Calculated properties

1. ordered ZnSn0.5Si0.5N2 (space group I-4, tetragonal): PBEsol second-order elastic constant C13 143.8 GPa, second-order elastic constant C33 248.6 GPa, second-order elastic constant C44 124.9 GPa, Voigt-Reuss-Hill Poisson ratio ν_VRH 0.287, v_L (polycrystal) 7.030 km/s, isotropic aggregate V_S 3.844 km/s
2. W2IrNi (space group P4/mmm, tetragonal): r2SCAN second-order elastic constant C13 234.4 GPa, second-order elastic constant C33 442.3 GPa, second-order elastic constant C44 191.1 GPa, Voigt-Reuss-Hill Poisson ratio ν_VRH 0.299, v_L (polycrystal) 5.279 km/s, isotropic aggregate V_S 2.827 km/s
3. ordered Hf0.5Zr0.5Ge (space group P4/mmm, tetragonal): PBEsol second-order elastic constant C13 36.67 GPa, second-order elastic constant C33 297.2 GPa, second-order elastic constant C44 24.06 GPa, Voigt-Reuss-Hill Poisson ratio ν_VRH 0.318, v_L (polycrystal) 4.658 km/s, isotropic aggregate V_S 2.406 km/s
4. Zn2OCl2 (space group P-3m1, trigonal): PBEsol+D3 second-order elastic constant C13 18.75 GPa, second-order elastic constant C33 51.85 GPa, second-order elastic constant C44 10.99 GPa, Voigt-Reuss-Hill Poisson ratio ν_VRH 0.345
5. NbVRu2 (space group P4/mmm, tetragonal): PBEsol second-order elastic constant C13 230.4 GPa, second-order elastic constant C33 303.6 GPa, second-order elastic constant C44 71.30 GPa, Voigt-Reuss-Hill Poisson ratio ν_VRH 0.385, v_L (polycrystal) 5.893 km/s, isotropic aggregate V_S 2.549 km/s
6. CaAg2Te2 (space group P-3m1, trigonal): PBEsol second-order elastic constant C13 36.09 GPa, second-order elastic constant C33 74.57 GPa, second-order elastic constant C44 9.62 GPa, Voigt-Reuss-Hill Poisson ratio ν_VRH 0.371, v_L (polycrystal) 3.277 km/s, isotropic aggregate V_S 1.483 km/s
7. KGeSb (space group R3m, rhombohedral): PBEsol second-order elastic constant C13 13.28 GPa, second-order elastic constant C33 46.93 GPa, second-order elastic constant C44 15.52 GPa, Voigt-Reuss-Hill Poisson ratio ν_VRH 0.232, v_L (polycrystal) 3.575 km/s, isotropic aggregate V_S 2.114 km/s
8. InPtPd2 (space group P4/mmm, tetragonal): SOGGA11 second-order elastic constant C13 142.4 GPa, second-order elastic constant C33 200.3 GPa, second-order elastic constant C44 73.32 GPa, direction-averaged Drude plasma frequency 5.023 eV, ab-plane unscreened plasma frequency 4.795 eV, Drude plasma energy ħω_p along the c axis 5.451 eV
9. TiRuNi2 (space group P4/mmm, tetragonal): HSE06 second-order elastic constant C13 180.1 GPa, second-order elastic constant C33 320.6 GPa, second-order elastic constant C44 152.9 GPa, Voigt-Reuss-Hill Poisson ratio ν_VRH 0.309, v_L (polycrystal) 6.362 km/s, isotropic aggregate V_S 3.341 km/s
10. SrHfPd2 (space group P4/mmm, tetragonal): HISS second-order elastic constant C13 43.84 GPa, second-order elastic constant C33 130.1 GPa, second-order elastic constant C44 20.57 GPa, Voigt-Reuss-Hill Poisson ratio ν_VRH 0.319, v_L (polycrystal) 3.673 km/s, isotropic aggregate V_S 1.892 km/s
11. MgCdSn2P4 (space group I-4): PBEsol second-order elastic constant C13 51.19 GPa, second-order elastic constant C33 84.56 GPa, second-order elastic constant C44 38.24 GPa, Voigt-Reuss-Hill Poisson ratio ν_VRH 0.307, v_L (polycrystal) 4.907 km/s, isotropic aggregate V_S 2.589 km/s
12. Mg3Cd2ZnS6 (space group P-4m2): PBEsol second-order elastic constant C13 54.28 GPa, second-order elastic constant C33 76.24 GPa, second-order elastic constant C44 27.72 GPa, Voigt-Reuss-Hill Poisson ratio ν_VRH 0.357, v_L (polycrystal) 5.084 km/s, isotropic aggregate V_S 2.395 km/s
13. ordered Cs0.5Na0.5MgAs (space group P4mm, tetragonal): PBEsol second-order elastic constant C13 11.87 GPa, second-order elastic constant C33 24.86 GPa, second-order elastic constant C44 4.81 GPa, Voigt-Reuss-Hill Poisson ratio ν_VRH 0.276, v_L (polycrystal) 3.257 km/s, isotropic aggregate V_S 1.813 km/s
14. YZnAs (space group P-6m2): PBEsol second-order elastic constant C13 48.89 GPa, second-order elastic constant C33 126.2 GPa, second-order elastic constant C44 61.63 GPa, Drude plasma energy ħω_p along the c axis 2.203 eV, direction-averaged resistivity scaling figure of merit (ρ_0λ) 63.75 10⁻¹⁶ Ω m², ab-plane ρ × λ 66.34 10⁻¹⁶ Ω m²
15. Y2AgCu (space group P4/mmm): PBEsol second-order elastic constant C13 61.75 GPa, second-order elastic constant C33 108.5 GPa, second-order elastic constant C44 37.94 GPa, direction-averaged Drude plasma frequency 4.968 eV, ab-plane unscreened plasma frequency 4.943 eV, Drude plasma energy ħω_p along the c axis 5.016 eV
16. WTiGe2 (space group P-6m2, hexagonal): PBEsol second-order elastic constant C13 140.6 GPa, second-order elastic constant C33 311.0 GPa, second-order elastic constant C44 126.1 GPa, direction-averaged Drude plasma frequency 4.882 eV, ab-plane unscreened plasma frequency 5.420 eV, Drude plasma energy ħω_p along the c axis 3.569 eV
17. ordered Ba0.8Sr0.2Te (space group R-3m, rhombohedral): rev-vdW-DF2 second-order elastic constant C13 24.70 GPa, second-order elastic constant C33 51.49 GPa, second-order elastic constant C44 29.08 GPa, Voigt-Reuss-Hill Poisson ratio ν_VRH 0.248, v_L (polycrystal) 3.467 km/s, isotropic aggregate V_S 2.006 km/s
18. Co3GeAl2 (space group P4/mmm, tetragonal): HSE06 second-order elastic constant C13 103.9 GPa, second-order elastic constant C33 263.7 GPa, second-order elastic constant C44 87.00 GPa, largest local spin magnetic moment μ_spin 0.975 Bohr magnetons, Voigt-Reuss-Hill Poisson ratio ν_VRH 0.267, v_L (polycrystal) 6.203 km/s
19. W2SnP (space group P4mm, tetragonal): HSEsol second-order elastic constant C13 124.4 GPa, second-order elastic constant C33 285.4 GPa, second-order elastic constant C44 138.9 GPa, Voigt-Reuss-Hill Poisson ratio ν_VRH 0.226, v_L (polycrystal) 5.229 km/s, isotropic aggregate V_S 3.111 km/s
20. ordered Hg0.25Mg0.75S0.75Se0.25 (space group R3m, rhombohedral): PBEsol second-order elastic constant C13 38.41 GPa, second-order elastic constant C33 86.81 GPa, second-order elastic constant C44 14.53 GPa, Voigt-Reuss-Hill Poisson ratio ν_VRH 0.364, v_L (polycrystal) 4.477 km/s, isotropic aggregate V_S 2.068 km/s
21. Cd3Zn4Te7 (space group R3m): PBEsol second-order elastic constant C13 29.23 GPa, second-order elastic constant C33 83.49 GPa, second-order elastic constant C44 16.00 GPa, Voigt-Reuss-Hill Poisson ratio ν_VRH 0.321, v_L (polycrystal) 3.477 km/s, isotropic aggregate V_S 1.786 km/s
22. CdAlPSe (space group R3m, rhombohedral): PBEsol second-order elastic constant C13 43.41 GPa, second-order elastic constant C33 132.3 GPa, second-order elastic constant C44 24.36 GPa, Voigt-Reuss-Hill Poisson ratio ν_VRH 0.315, v_L (polycrystal) 4.911 km/s, isotropic aggregate V_S 2.550 km/s
23. SrGeP2 (space group I-42d, tetragonal): PBEsol second-order elastic constant C13 32.32 GPa, second-order elastic constant C33 48.21 GPa, second-order elastic constant C44 15.95 GPa, Voigt-Reuss-Hill Poisson ratio ν_VRH 0.364, v_L (polycrystal) 4.303 km/s, isotropic aggregate V_S 1.988 km/s
24. W2CoIr3 (space group R-3m, rhombohedral): PBEsol (remark: not the ground state) second-order elastic constant C13 203.3 GPa, second-order elastic constant C33 607.6 GPa, second-order elastic constant C44 128.3 GPa, largest local spin magnetic moment μ_spin 0.899 Bohr magnetons, Voigt-Reuss-Hill Poisson ratio ν_VRH 0.297, v_L (polycrystal) 5.297 km/s
25. KN3 (space group R-3m): PBEsol second-order elastic constant C13 16.30 GPa, second-order elastic constant C33 50.77 GPa, second-order elastic constant C44 2.91 GPa, Voigt-Reuss-Hill Poisson ratio ν_VRH 0.380, v_L (polycrystal) 3.829 km/s, isotropic aggregate V_S 1.686 km/s
26. ZnGa2Se2 (space group R-3m, rhombohedral): PBEsol second-order elastic constant C13 8.71 GPa, second-order elastic constant C33 19.38 GPa, second-order elastic constant C44 3.46 GPa, Voigt-Reuss-Hill Poisson ratio ν_VRH 0.290
27. ZrRh2Cu (space group P4/mmm): PBEsol second-order elastic constant C13 172.0 GPa, second-order elastic constant C33 291.1 GPa, second-order elastic constant C44 110.2 GPa, Voigt-Reuss-Hill Poisson ratio ν_VRH 0.309, v_L (polycrystal) 5.634 km/s, isotropic aggregate V_S 2.959 km/s
28. AuPt2Zn (space group P4/mmm): PBEsol second-order elastic constant C13 188.5 GPa, second-order elastic constant C33 263.3 GPa, second-order elastic constant C44 82.12 GPa, Voigt-Reuss-Hill Poisson ratio ν_VRH 0.370, v_L (polycrystal) 4.053 km/s, isotropic aggregate V_S 1.840 km/s
29. ordered Na0.5Li1.5Se (space group P-4m2, tetragonal): PBEsol second-order elastic constant C13 17.92 GPa, second-order elastic constant C33 60.61 GPa, second-order elastic constant C44 14.47 GPa, Voigt-Reuss-Hill Poisson ratio ν_VRH 0.264, v_L (polycrystal) 4.453 km/s, isotropic aggregate V_S 2.522 km/s
30. CaS2 (space group I4/mcm): LDA second-order elastic constant C13 30.69 GPa, second-order elastic constant C33 115.3 GPa, second-order elastic constant C44 40.83 GPa, Voigt-Reuss-Hill Poisson ratio ν_VRH 0.238, v_L (polycrystal) 6.538 km/s, isotropic aggregate V_S 3.834 km/s
31. BeAg2TiS4 (space group I-42m, tetragonal): PBEsol second-order elastic constant C13 67.14 GPa, second-order elastic constant C33 93.41 GPa, second-order elastic constant C44 12.38 GPa, Voigt-Reuss-Hill Poisson ratio ν_VRH 0.412, v_L (polycrystal) 4.741 km/s, isotropic aggregate V_S 1.830 km/s
32. ordered Mg0.5Zn0.5SiAs2 (space group I-4, tetragonal): PBEsol second-order elastic constant C13 54.50 GPa, second-order elastic constant C33 92.29 GPa, second-order elastic constant C44 46.23 GPa, Voigt-Reuss-Hill Poisson ratio ν_VRH 0.286, v_L (polycrystal) 5.242 km/s, isotropic aggregate V_S 2.869 km/s